Q: What does r2SCAN give for Pt1 Si2 (No. 64)?
A: The density is 8.989 g/cm³, the mean distance to the nearest neighbour is 2.438 Å, the lattice constant a is 11.14 Å, the lattice constant b is 5.779 Å, the lattice constant c is 5.770 Å and the mean distance from the Pt site to its 9 nearest neighbours is 2.567 Å.